First-principles data

We ran DFT (r2SCAN) on orthorhombic Au3Ca8Pd2 (space group Cmmm) and found that its real part of the relative permittivity at 633 nm is -11 and its imaginary part of the relative permittivity at 633 nm is 8.0.
We ran r2SCAN+rVV10 on Y2BiSb (space group R-3m) and found that its real part of the relative permittivity at 633 nm is 8.9 and its imaginary part of the relative permittivity at 633 nm is 12.
We ran DFT (r2SCAN) on TaRh6In5 (space group Cmmm) and found that its real part of the relative permittivity at 633 nm is 7.0 and its imaginary part of the relative permittivity at 633 nm is 20.
When tetragonal Al2PdRh (space group P4/mmm) is calculated with DFT (r2SCAN), the real part of the relative permittivity at 633 nm is -4.2 and the imaginary part of the relative permittivity at 633 nm is 7.6.
We ran DFT (r2SCAN) on CaMgGa6 (space group Pmm2) and found that its real part of the relative permittivity at 633 nm is -9.8 and its imaginary part of the relative permittivity at 633 nm is 30.
When orthorhombic Ir2La3Pt2Si4 (space group Immm) is calculated with DFT (r2SCAN), the real part of the relative permittivity at 633 nm is 2.5 and the imaginary part of the relative permittivity at 633 nm is 13.
When W3MoCr4 (space group P4/mmm) is calculated with DFT (r2SCAN), the real part of the relative permittivity at 633 nm is 7.7 and the imaginary part of the relative permittivity at 633 nm is 31.
We ran DFT (r2SCAN) on orthorhombic B4Ti3Zn (space group Pmmm) and found that its real part of the relative permittivity at 633 nm is 1.4 and its imaginary part of the relative permittivity at 633 nm is 23.
When B2 RhSm is calculated with DFT (r2SCAN), the real part of the relative permittivity at 633 nm is -2.5 and the imaginary part of the relative permittivity at 633 nm is 13.
When orthorhombic Ga2MgPtSr (space group Imm2) is calculated with DFT (r2SCAN), the real part of the relative permittivity at 633 nm is -7.6 and the imaginary part of the relative permittivity at 633 nm is 20.
We ran DFT (r2SCAN) on orthorhombic CaZn5 (space group Cmcm) and found that its real part of the relative permittivity at 633 nm is -1.2 and its imaginary part of the relative permittivity at 633 nm is 28.
We ran DFT (r2SCAN) on tetragonal Pd2Si2Tb (space group I4/mmm) and found that its real part of the relative permittivity at 633 nm is -5.5 and its imaginary part of the relative permittivity at 633 nm is 12.
We ran DFT (r2SCAN) on hexagonal C2GaV4Zn (space group P-6m2) and found that its real part of the relative permittivity at 633 nm is 5.3 and its imaginary part of the relative permittivity at 633 nm is 20.
We ran r2SCAN+rVV10 on tetragonal Ag3AuBa2Bi4 (space group P-4m2) and found that its real part of the relative permittivity at 633 nm is 6.0 and its imaginary part of the relative permittivity at 633 nm is 16.
We ran DFT (r2SCAN) on cubic CuGaPdTi (space group F-43m) and found that its real part of the relative permittivity at 633 nm is 3.2 and its imaginary part of the relative permittivity at 633 nm is 14.
We ran DFT (r2SCAN) on Sr3Pt2Al9 (space group Immm) and found that its real part of the relative permittivity at 633 nm is -0.59 and its imaginary part of the relative permittivity at 633 nm is 17.
When monoclinic CGaTi3 (space group C2/m) is calculated with DFT (r2SCAN), the real part of the relative permittivity at 633 nm is 6.0 and the imaginary part of the relative permittivity at 633 nm is 17.
When tetragonal NdRhSi3 (space group I4mm) is calculated with DFT (r2SCAN), the real part of the relative permittivity at 633 nm is 0.26 and the imaginary part of the relative permittivity at 633 nm is 24.
When orthorhombic NbSb (space group Cmcm) is calculated with DFT (r2SCAN), the real part of the relative permittivity at 633 nm is 6.3 and the imaginary part of the relative permittivity at 633 nm is 23.
When cubic Cu2ZnZr (space group Fm-3m) is calculated with DFT (r2SCAN), the real part of the relative permittivity at 633 nm is -2.6 and the imaginary part of the relative permittivity at 633 nm is 13.
When tetragonal CaNbRh (space group P4/nmm) is calculated with r2SCAN+rVV10, the real part of the relative permittivity at 633 nm is 1.3 and the imaginary part of the relative permittivity at 633 nm is 29.
When tetragonal Cu2La2Pd5 (space group P4/mmm) is calculated with DFT (r2SCAN), the real part of the relative permittivity at 633 nm is 4.6 and the imaginary part of the relative permittivity at 633 nm is 19.
When rhombohedral Rh4Y3 (space group R-3) is calculated with DFT (r2SCAN), the real part of the relative permittivity at 633 nm is -0.96 and the imaginary part of the relative permittivity at 633 nm is 17.
We ran DFT (r2SCAN) on orthorhombic Al2MnTi (space group Cmcm) and found that its real part of the relative permittivity at 633 nm is 1.6 and its imaginary part of the relative permittivity at 633 nm is 21.
When rhombohedral Ga2LaNi4Zn (space group R-3m) is calculated with DFT (r2SCAN), the real part of the relative permittivity at 633 nm is -8.7 and the imaginary part of the relative permittivity at 633 nm is 17.
When tetragonal AuBa2CaSr (space group P4/mmm) is calculated with DFT (r2SCAN), the real part of the relative permittivity at 633 nm is -8.4 and the imaginary part of the relative permittivity at 633 nm is 4.5.
We ran DFT (r2SCAN) on Mn2Ni9Ge (space group P4/mmm) and found that its real part of the relative permittivity at 633 nm is -4.3 and its imaginary part of the relative permittivity at 633 nm is 29.
When orthorhombic Al3Ba2Ge (space group Pmm2) is calculated with DFT (r2SCAN), the real part of the relative permittivity at 633 nm is 5.4 and the imaginary part of the relative permittivity at 633 nm is 14.
We ran DFT (r2SCAN) on orthorhombic Ca2Cu3 (space group Immm) and found that its real part of the relative permittivity at 633 nm is -9.5 and its imaginary part of the relative permittivity at 633 nm is 9.0.
We ran DFT (r2SCAN) on Mg6Ir7Al16 (space group Fm-3m) and found that its real part of the relative permittivity at 633 nm is -2.5 and its imaginary part of the relative permittivity at 633 nm is 13.
We ran DFT (r2SCAN) on monoclinic Ga4SnZn4 (space group C2/m) and found that its real part of the relative permittivity at 633 nm is -36 and its imaginary part of the relative permittivity at 633 nm is 28.
When tetragonal InZn12 (space group I4/mmm) is calculated with DFT (r2SCAN), the real part of the relative permittivity at 633 nm is -42 and the imaginary part of the relative permittivity at 633 nm is 20.